DFT results

r2SCAN meta-GGA gives In7P2As4Sb (R3m) (at 4 GPa) a cell parameter a of 4.235 Å, a unit-cell edge length c of 72.83 Å, a D$_{calc}$ of 5.669 g/cc and a mean NN distance of 2.572 Å.
HSE06+D3 gives trigonal Bi$_{4}$As$_{2}$Se$_{3}$ (P$\bar{3}$m1, No. 164) (under uniaxial strain of -0.75% in the [1$\bar{1}$00] direction) a cell parameter a of 4.135 Å, a unit-cell edge length c of 16.80 Å, a D$_{calc}$ of 8.126 g/cc, a mean NN distance of 2.868 Å, a d$_{min}$(Se–first shell) of 2.826 Å and a longest Se bond length in the first coordination shell of 3.073 Å.
DFT (PBEsol) predicts that orthorhombic Ir$_{5}$Co (Amm2, No. 38) (parallel spin configuration) has a cell parameter a of 4.319 Å, a lattice constant b of 8.077 Å, a unit-cell edge length c of 4.663 Å, a D$_{calc}$ of 20.83 g/cc and a mean NN distance of 2.649 Å.
HSE06+D3 predicts that monoclinic SiSSe (P2$_{1}$/c, No. 14) (under uniaxial strain of -2% in the [001] direction) has a cell parameter a of 6.581 Å, a lattice constant b of 8.024 Å, a unit-cell edge length c of 6.067 Å, a D$_{calc}$ of 2.971 g/cc, a mean NN distance of 2.174 Å and a d$_{min}$(S–first shell) of 2.130 Å. When unstrained SiSSe (phase not stated) is measured, the density is 2.63 g/cm³ (orthorhombic, shock-synthesised).
HSE06 hybrid DFT predicts that monoclinic Ca$_{2}$Si$_{3}$O$_{8}$ (C2/m, No. 12) (-0.5% equibiaxial strain in (001)) has a cell parameter a of 10.95 Å, a lattice constant b of 5.552 Å, a unit-cell edge length c of 4.678 Å, a D$_{calc}$ of 3.619 g/cc, a mean NN distance of 1.834 Å and a d$_{min}$(Ca–first shell) of 2.233 Å.
HSE06 hybrid DFT gives tetragonal Ba$_{2}$Sc$_{2}$O$_{5}$ (P4/mmm, No. 123) a cell parameter a of 4.139 Å, a unit-cell edge length c of 8.232 Å, a D$_{calc}$ of 5.234 g/cc, a mean NN distance of 2.219 Å, a d$_{min}$(O–first shell) of 1.968 Å and a longest O bond length in the first coordination shell of 2.097 Å.
HSE06 hybrid DFT predicts that monoclinic Rb$_{4}$Te$_{3}$Se (Pm, No. 6) (-3% equibiaxial strain in (001)) has a cell parameter a of 5.788 Å, a lattice constant b of 4.679 Å, a unit-cell edge length c of 11.30 Å, a D$_{calc}$ of 4.362 g/cc, a mean NN distance of 3.148 Å and a d$_{min}$(Rb–first shell) of 3.499 Å.
DFT (PBEsol) predicts that A-type Tb$_{2}$O$_{3}$ has a cell parameter a of 3.668 Å, a unit-cell edge length c of 5.765 Å, a D$_{calc}$ of 9.041 g/cc and a mean NN distance of 2.275 Å. Measurements on Tb2O3 (cubic, Ia-3) find a density of 7.81 g/cm³.
r2SCAN+D3(BJ) gives orthorhombic W$_{3}$ZrS$_{6}$Te$_{2}$ (Imm2, No. 44) (under uniaxial strain of -1% in the [001] direction) a cell parameter a of 3.346 Å, a lattice constant b of 25.95 Å, a unit-cell edge length c of 5.749 Å, a D$_{calc}$ of 7.254 g/cc, a mean NN distance of 2.472 Å and a d$_{min}$(Te–first shell) of 2.721 Å.
DFT (PBEsol) predicts that SrCu2GeS4 (I-42m) has a cell parameter a of 6.209 Å, a unit-cell edge length c of 8.232 Å, a D$_{calc}$ of 4.349 g/cc and a mean NN distance of 2.342 Å. Experiment gives SrCu2GeS4 (trigonal) a density of 4.12 g/cm³ (calculated from X-ray cell).
r2SCAN meta-GGA gives rhombohedral Mg$_{2}$ScNi$_{9}$ (R$\bar{3}$m, No. 166) (-1% equibiaxial strain in (0001)) a cell parameter a of 4.687 Å, a unit-cell edge length c of 23.52 Å, a D$_{calc}$ of 6.922 g/cc, a mean NN distance of 2.439 Å, a d$_{min}$(Sc–first shell) of 2.706 Å and a longest Sc bond length in the first coordination shell of 3.359 Å.
DFT (PBEsol) predicts that rhombohedral Au$_{6}$Ga (R$\bar{3}$, No. 148) has a cell parameter a of 11.93 Å, a unit-cell edge length c of 2.882 Å, a D$_{calc}$ of 17.55 g/cc and a mean NN distance of 2.647 Å.
r2SCAN meta-GGA predicts that tetragonal V$_{6}$MoFe (P4/mmm, No. 123) (+2.4% equibiaxial strain in (001)) has a cell parameter a of 4.280 Å, a unit-cell edge length c of 5.851 Å, a D$_{calc}$ of 7.086 g/cc, a mean NN distance of 2.581 Å, a d$_{min}$(V–first shell) of 2.570 Å and a longest V bond length in the first coordination shell of 3.027 Å.
r2SCAN meta-GGA predicts that orthorhombic W$_{2}$MoCo$_{3}$ (Pmm2, No. 25) (-1.2% equibiaxial strain in (010)) has a cell parameter a of 2.639 Å, a lattice constant b of 3.599 Å, a unit-cell edge length c of 8.140 Å, a D$_{calc}$ of 13.75 g/cc, a mean NN distance of 2.529 Å and a d$_{min}$(Mo–first shell) of 2.599 Å.
r2SCAN meta-GGA gives tetragonal GaAl$_{4}$N$_{2}$As$_{3}$ (I$\bar{4}$m2, No. 119) a cell parameter a of 3.666 Å, a unit-cell edge length c of 25.06 Å, a D$_{calc}$ of 4.243 g/cc, a mean NN distance of 2.164 Å, a d$_{min}$(As–first shell) of 2.368 Å and a longest As bond length in the first coordination shell of 2.384 Å.
r2SCAN meta-GGA predicts that Sc3CuO (Cmcm) (+2% uniaxial strain along [100]) has a cell parameter a of 3.365 Å, a lattice constant b of 11.24 Å, a unit-cell edge length c of 8.621 Å, a D$_{calc}$ of 4.367 g/cc, a mean NN distance of 2.356 Å and a d$_{min}$(Sc–first shell) of 2.251 Å.